DFT results

LDA predicts that Ti₃Co₅Al₄ (space group Pmm2) (+4.5% biaxial strain in the (010) plane) has a near-Fermi-level density of states (DOS, window half-width ≈ 0.4 eV) of 0.751 states/eV per atom and a largest single-site spin moment (m_max) of 0.003 μ_B. LDA predicts that In₂Sn₃S₃Te₃ (space group R3m) (on the lattice of In2Ge3S3Te3) has a near-Fermi-level density of states (DOS, window half-width ≈ 0.4 eV) of 0.308 states/eV per atom. LDA gives NaLi2MoO4 (space group P-421m) a near-Fermi-level density of states (DOS, window half-width ≈ 0.4 eV) of 0.295 states/eV per atom, a spin polarization near E_F of 12.38 % and a largest single-site spin moment (m_max) of 0.337 μ_B. WC gives In₂Al₄N₃As₃ (space group P3m1) (+3% shear strain between [0001] and [1-100]) a near-Fermi-level density of states (DOS, window half-width ≈ 0.4 eV) of 0.096 states/eV per atom. r²SCAN gives Sc₆Co₃AsP₂ (space group C2) (at 5 GPa) a near-Fermi-level density of states (DOS, window half-width ≈ 0.4 eV) of 0.633 states/eV per atom. r2SCAN+SOC gives Si3C2Sn (space group P3m1) (at 8 GPa) a near-Fermi-level density of states (DOS, window half-width ≈ 0.4 eV) of 0.120 states/eV per atom. GGA-PBEsol gives Rh₆PdCu (space group C2) a near-Fermi-level density of states (DOS, window half-width ≈ 0.4 eV) of 1.353 states/eV per atom and a total energy minus that of the C2/m configuration in which 50% of pairs are unlike of 0.056 meV atom⁻¹. LDA predicts that ordered PtReSe₂.₅Te₁.₅ (space group P3m1) has a near-Fermi-level density of states (DOS, window half-width ≈ 0.4 eV) of 0.672 states/eV per atom. r²SCAN gives Ni6Au2Sn4BiSb (space group P1) a near-Fermi-level density of states (DOS, window half-width ≈ 0.4 eV) of 0.476 states/eV per atom. HSE gives ordered Al₀.₅Ga₀.₅B₂ (space group Immm) a near-Fermi-level density of states (DOS, window half-width ≈ 0.4 eV) of 0.114 states/eV per atom. GGA-PBEsol gives ordered Hf₀.₅Ti₀.₅ZrO (space group Pm) (Pm order with 62% unlike pairs) a near-Fermi-level density of states (DOS, window half-width ≈ 0.4 eV) of 0.408 states/eV per atom and a total energy minus that of the Pm configuration in which 46% of pairs are unlike of 4.365 meV atom⁻¹. rev-vdW-DF2 predicts that Hf5S6Te4 (space group P3m1) (+0.75% biaxial strain in the (0001) plane) has a near-Fermi-level density of states (DOS, window half-width ≈ 0.4 eV) of 0.269 states/eV per atom, a strain energy of 0.735 meV atom⁻¹ and an average in-plane stress (tensile positive) of 0.854 GPa. HSE gives FeCoPd4Ni10 (space group C2/m) (-1% uniaxial strain along [010]) a near-Fermi-level density of states (DOS, window half-width ≈ 0.4 eV) of 0.347 states/eV per atom, a spin polarization near E_F of -42.63 % and a largest single-site spin moment (m_max) of 3.361 μ_B. LDA gives CuMoO4 (space group C2/c) a near-Fermi-level density of states (DOS, window half-width ≈ 0.4 eV) of 0.571 states/eV per atom, a spin polarization near E_F of -7.83 % and a largest single-site spin moment (m_max) of 0.156 μ_B. GGA-PBEsol predicts that Ag₂PbS₃ (space group Cc) has a near-Fermi-level density of states (DOS, window half-width ≈ 0.4 eV) of 0.399 states/eV per atom. r²SCAN predicts that YbFe₂Ge₂ (space group I4/mmm) (spins alternating (001) planes) (remark: doubtful) has a near-Fermi-level density of states (DOS, window half-width ≈ 0.4 eV) of 2.398 states/eV per atom. GGA-PBEsol gives Cd3SnPb2As3Sb3 (space group Cm) a near-Fermi-level density of states (DOS, window half-width ≈ 0.4 eV) of 0.175 states/eV per atom, an isotropic shear modulus μ (Hill approximation) of 14.20 GPa, a VRH-averaged elastic modulus E of 38.34 GPa, a Voigt-Reuss-Hill Poisson ratio ν_VRH of 0.350, a polycrystalline longitudinal sound velocity of 3.111 km/s and a S-wave velocity of the polycrystalline material of 1.493 km/s. r2SCAN+D3(BJ) predicts that ZrTa2VS8 (space group P2/m) has a near-Fermi-level density of states (DOS, window half-width ≈ 0.4 eV) of 0.360 states/eV per atom, a spin polarization near E_F of 40.72 % and a largest single-site spin moment (m_max) of 1.691 μ_B. BEEF-vdW predicts that FeIr₂Al₄ (space group I4/mmm) has a near-Fermi-level density of states (DOS, window half-width ≈ 0.4 eV) of 0.360 states/eV per atom. HISS predicts that Hf₄Zn₂Cd₅ (space group P2/m) (on the lattice of Hf4Zn2In5) has a near-Fermi-level density of states (DOS, window half-width ≈ 0.4 eV) of 0.606 states/eV per atom. r2SCAN-L predicts that ordered Mn₈Sn₀.₅Ge₀.₅ (space group C2/m) has a near-Fermi-level density of states (DOS, window half-width ≈ 0.4 eV) of 1.179 states/eV per atom. mBEEF gives Ti₆C₅S (space group C2/m) a near-Fermi-level density of states (DOS, window half-width ≈ 0.4 eV) of 0.285 states/eV per atom. r²SCAN predicts that LaFe4Al8 (space group I4/mmm) (spins ferromagnetic) has a near-Fermi-level density of states (DOS, window half-width ≈ 0.4 eV) of 0.517 states/eV per atom, a spin polarization near E_F of -41.00 % and a largest single-site spin moment (m_max) of 2.118 μ_B. rev-vdW-DF2 gives TiNb₂MoS₈ (space group Imm2) (at 1 GPa) a near-Fermi-level density of states (DOS, window half-width ≈ 0.4 eV) of 0.648 states/eV per atom.